1. SiMe3Cl adsorbed on hydroxylated wurtzite ZnO(10-10), with 3.0 terminal OH, 3.0 bridging OH and 3.0 H2O per nm², associative (non-dissociative) adsorption at 0.75 nm⁻²: r2SCAN+rVV10 (remark: at best metastable, as a reacted form is lower in r2SCAN+rVV10) shortest nonbonded distance from adsorbate Cl to surface Zn 3.56 Å, largest change in Si-Cl bond length on adsorption 0.018 Å